Calculated properties

PbSn4Se5(100) surface (#12), 6.1 Å thick film / hybrid DFT (HSE06) (remark: doubtful: the cells may differ in a second way, such as a distortion that only some of them made, so their differences needn't come from the stated change) / VBM depth below vacuum 5.10 eV